First-principles data

According to r²SCAN ΔSCF on r²SCAN+rVV10 geometries, a surface Ga atom (bonded to 4 O; 0.1 Å below the adsorbate-free surface's top heavy atom; one of 2 alike) beside reacted B2H6 (split into B2H5 (on O) and H (on Ga)) on bare β-Ga2O3(010) (coverage 0.73 per nm²) (remark: its lab check passed, but had no case like this; the surface is metastable, as it has a lower form; other products may be lower) has a Ga 2p3/2 core-level shift with respect to the substrate line of 0.12 eV, an initial-state term of ΔEB(Ga 2p3/2) relative to the substrate line of 0.07 eV and a final-state (screening) contribution to the Ga 2p3/2 binding energy shift from the substrate line of 0.05 eV.
According to rev-vdW-DF2, surface fragment Al(Me-amd)(C₂H₅)₂ on the Al/Ni-terminated (110) face of NiAl (Me-amd: N,N'-dimethylacetamidinate) (remark: this method missed its lab check on binding energies) has a Gibbs adsorption energy within the harmonic approximation at 200 °C and 10 Pa of 0.25 eV.
According to LAK ΔSCF on r²SCAN geometries, the nearest metal to an H on metal at an O vacancy holding one H (charge -1; with two electrons trapped on metals) in amorphous InGaZnO4 (remark: not checked against measurements; a learned potential made the glass; most sites may ionize in a larger cell; some sites aren't minima in HSE06; some sites include a lasting rearrangement of the glass; most sites are probably less stable than at charge +1) has a 1σ spread of the Ga 2p core-level binding-energy shift over 24 sites where that atom is Ga of 0.22 eV.
At the BEEF-vdW on rev-vdW-DF2 geometries level, an ordered monolayer of the alcohol C12H26O (R-OH → RO* + ½ H2, R = dodecyl) on unmodified RuAl (110) surface (remark: not checked against measurements; r2SCAN+rVV10's magnetism here may be an artefact; a small difference, which magnifies errors) shows a grafting energy per additional molecule between grafting densities of 3.19 and 3.99 nm⁻² (negative = favourable) of -1.9 eV and a grafting energy per additional molecule between grafting densities of 3.99 and 5.32 nm⁻² (negative = favourable) of -0.6 eV.
According to HSE06 on r²SCAN geometries, an O atom (bonded to 1 In and 2 Ga; 2.96 Å from the defect) at an O vacancy holding one H (charge +1; as H on metal; the missing O was bonded to 1 In and 3 Ga; nearest metals Ga at 1.9 Å, Ga at 1.9 Å, Ga at 2.2 Å, In at 2.3 Å and Ga at 3.4 Å) in amorphous In-Ga mixed oxide with a molar In-to-Ga ratio of 1:2 (remark: such values missed their lab check; a learned potential made the glass; the sign means little, as η is near 1) has a ¹⁷O quadrupole coupling constant (C_Q) of 4.73 MHz.
According to r²SCAN, an O atom (bonded to 1 Ga and 2 Zn at 1.82 to 2.01 Å) in amorphous Ga-Zn mixed oxide with a molar Ga-to-Zn ratio of 1:1 (sample 6, generated by quenching, no defect introduced) (remark: such values missed their lab check; a learned potential made the glass) has a ¹⁷O quadrupole coupling constant (C_Q) of 3.44 MHz and a quadrupolar asymmetry parameter ηQ of 0.41.
At the HSE06 (relaxed in HSE06) level, amorphous indium gallium zinc oxide (In:Ga:Zn = 1:4:1 in atomic ratio) with interstitial fluorine (site where it relaxes to a fluoride ion in the -1 charge state, F coordinated to Ga (1.88 Å) and In (2.18 Å), Fermi level at the CBM, relative to ½F₂) (remark: a learned potential made the glass; not checked against measurements; one site in one model) shows an E_f (q = -1) of -3.86 eV.
At the HSE06 on r²SCAN geometries level, an O atom (bonded to 2 Ga and 1 Zn; to 3 Ga without the defect; 3.48 Å from the defect) at an O vacancy (charge 0; the missing O was bonded to 3 Ga and 1 Zn; nearest metals Ga at 1.4 Å, Ga at 1.8 Å, Zn at 2.6 Å, Ga at 2.8 Å and Ga at 3.5 Å) in amorphous Ga-Zn mixed oxide with a molar Ga-to-Zn ratio of 5:1 (remark: such values missed their lab check; a learned potential made the glass; includes a lasting rearrangement of the glass) shows a ¹⁷O quadrupole coupling constant (C_Q) of 5.19 MHz.
At the DD-PBE0 on HSE06 geometries level, a Pd dopant on an Al site (Pd_Al) in wurtzite AlN (charge +1, spin 1, about C3v symmetry, nucleus: Al with 4 N at 1.87 to 1.93 Å, 3.19 Å from the atom with the most spin, mean of 3 alike) shows a quadrupole coupling constant CQ(²⁷Al) of 4.27 MHz and a net unpaired spin inside the atomic Voronoi polyhedron of 0.003 electrons.
According to r²SCAN, Cl on O's site in amorphous In-Zn oxide (In:Zn = 2:1) (at an O site originally bonded to Zn at 1.87 Å, In at 2.04 Å, Zn at 2.05 Å) (remark: a learned potential made the glass; not checked against measurements; one site in one model; includes a lasting rearrangement of the glass) has a Fermi level, counted upwards from the conduction band minimum, at which the ion takes two electrons and parts into a neutral O vacancy and a distant ion (charge +1) of 1.34 eV.
According to PBEsol on HSE06 geometries, a Se–Pt defect pair (Se_Si–Pt_Si) in diamond cubic Si (charge +1, spin 1/2, about C1 symmetry, nucleus: Si with 4 Si at 2.35 to 2.36 Å, 3.87 Å from the atom with the most spin) (remark: sensitive to the k-mesh; rough, as it's sensitive to the k-mesh; the isotropic part lacks core polarization) has an isotropic hyperfine constant a(²⁹Si) of -17.1 MHz and a ²⁹Si dipolar hyperfine coupling T (A∥ = a_iso + 2T) of -3.05 MHz.
At the r²SCAN+rVV10 level, interstitial F at the coincidence interface of B20 CoSi(001) with two sheets of graphene (a single solute atom per 0.77 nm², 4:15 in-plane cell ratio, misoriented by 15°, graphene strained 0.8%/-3%) (remark: the same calculation in r2SCAN missed its lab check; an idealized interface, with no sites tried inside the graphene; r2SCAN probably overstates its magnetism; may not be fully relaxed; the host has moments that may be an artifact; the interface was relaxed in a higher electronic state) shows a segregation-induced change in the ideal work of separation per solute atom left on the graphene side (Rice-Wang, negative = embrittling) of 2.57 eV and a ΔW_sep per unit area, solute residing on the graphene fracture face of 0.54 J/m².
According to r²SCAN on r²SCAN+rVV10 geometries, reacted MoF6 (split into F5MoO (with O from the slab, on La) and F (on La)) on clean h-La₂O₃(0001) surface (coverage 0.83 × 10¹⁴ cm⁻²) (remark: other products may be lower) has an adsorbate-induced VL shift vs. the surface before adsorption of 0.40 eV.
According to r²SCAN, Ge segregated to the (21-31) twin boundary of hcp Ru (solute swapped for a Ru atom 0.9 Å from the plane of the boundary, one per 0.93 nm² of boundary area) (remark: this method missed its lab check) has a dopant or impurity segregation energy, bulk Ru substitutional site as zero (negative if trapped) of -1.05 eV.
According to rev-vdW-DF2, the band of the wag of NH2 bonded to Hf and Si (mixed with the twist of NH2 bonded to Hf and Si; antisymmetric Si-N stretch of N bonded to Hf and two Si; the 2nd highest in wavenumber of 4 such; one mode per cell) at the reacting site after the step N-H* + HfI4 → N-HfI3* + HI on β-Si3N4(0001) with 6.0 NH2 and 6.0 NH per nm² (1.5 nm² cell) (remark: such values missed their lab check in r2SCAN+rVV10; the product may have lower forms) has a harmonic wavenumber of 1014 cm^-1.
According to r²SCAN on r²SCAN+rVV10 geometries, a surface W atom (bonded to 2 O and 10 W, and to Cl of the adsorbate; 1.1 Å below the adsorbate-free surface's top heavy atom) beside reacted HfCl4 (split into Cl3Hf (on O and W) and Cl (on W)) on (110) surface of tungsten with a 2×1 superstructure of oxygen in threefold hollows at half-monolayer coverage (coverage 0.88 × 10¹⁴ cm⁻²) (remark: other products may be lower) has an initial-state Bader charge of W (no core hole) of 0.70 e and a Bader charge on W in the core-hole state, including the charge of the hole of 0.17 e.
At the scalar-relativistic r²SCAN level, an isolated pair of neutral Hf and Tl atoms (lowest electronic state found, spin-unrestricted) shows a total spin squared ⟨S²⟩ at an interatomic distance of 1.6 Å of 3.77, a total spin squared ⟨S²⟩ at an interatomic distance of 1.8 Å of 1.39, a total spin squared ⟨S²⟩ at an interatomic distance of 2 Å of 1.24, a total spin squared ⟨S²⟩ at an interatomic distance of 2.2 Å of 1.14, a total spin squared ⟨S²⟩ at an interatomic distance of 2.4 Å of 3.99 and a total spin squared ⟨S²⟩ at an interatomic distance of 2.6 Å of 3.94.
According to RPBE, Zn at the Σ5 (001) twist grain boundary in fcc Ir (area per solute atom of 0.74 nm²) (remark: the same calculation in r2SCAN missed its lab check) has a minimum segregation energy over all sites, relative to a substitutional site in bulk Ir (negative if bound) of -0.37 eV.
At the GGA-PBEsol level, a 6-atom Pd cluster on bare ZrN(100) (unreacted with the surface) (remark: the same calculation in r2SCAN+rVV10 missed its lab check; the flat form isn't level) shows an energy of the heaped or upright form relative to the flat-lying form of -0.47 eV.
At the r²SCAN+rVV10 level, the band of the twist of CH2 bonded to C and N (mixed with the rock of CH3 bonded to C; the lower in wavenumber of 2 such; one mode per cell) at the reacting site before the step (O)2Hf(NEtMe)2* + H2O → (O)2Hf(NEtMe)(OH)* + HNEtMe (earlier: Hf(NEtMe)4 binds at O-H and loses NEtMe as HNEtMe, then the grafted group loses NEtMe as HNEtMe to another O-H) on a-SiO₂ terminated by OH at an areal density of 4.1 nm⁻² (1.5 nm² surface cell) (remark: one small patch, and a learned potential made the glass) shows a weight of the assigned motion in the band of 75 %.
According to r²SCAN, P on In's site next to interstitial H in zinc-blende InP in F-43m (charge +1, C3v symmetry, local vibrational mode: the 9th highest of 9 found about its light atoms, 2-fold degenerate, in a phonon gap) (remark: further local modes may be missing) has a normalised kinetic energy distribution (KED) weight of the In atom contributing 3rd most to the mode out of 4 nearby of 0.04 and a fraction of the mode's kinetic energy on a nearby In atom (4th largest contribution among 4 such atoms) of 0.04.
According to HSE06 on r²SCAN geometries, an O atom (bonded to 2 Ga and 1 Zn at 1.83 to 2.01 Å) (the higher in coupling of 2 such) in amorphous Ga-Zn mixed oxide with a molar Ga-to-Zn ratio of 2:1 (sample 8, generated by quenching, no defect introduced) (remark: such values missed their lab check; a learned potential made the glass) has a ¹⁷O quadrupole coupling constant (C_Q) of 6.16 MHz.
At the PW6B95-D3(BJ)//ωB97X-D3(BJ) level, the product-side complex on the gas-phase ligand-exchange pathway from ZrCl₄ + GeH₄ to ZrHCl₃ + GeH₃Cl (singlet spin state) (remark: not checked against measurements) shows an enthalpy change from the free reactants at 298 K of 100.7 kJ mol⁻¹.
At the r²SCAN+rVV10 level, a wurtzite-phase Al₀.₆₇Sc₀.₃₃N (0001) layer between two grounded Ti-terminated TiN (111) contacts (8 cation planes thick, ordered alloy with zigzag chains of the rarer cation, rock-salt TiN strained to fit the film, single domain, with 1/3 O added for each outermost cation at its top interface, at the bottom electrode) (remark: this method missed its lab check; the electrode is strained by up to 5.6%; an interface reacted; sensitive to spin; carriers spilled into the film in r2SCAN+rVV10, so barriers and fields reflect a pinned band edge, not the interface; includes any change in the interface's bonding) shows a change in electron barrier height on polarisation reversal (pointing away from the electrode minus towards it) of -1.15 eV and an effective screening length of the metal–ferroelectric interface of -0.043 Å.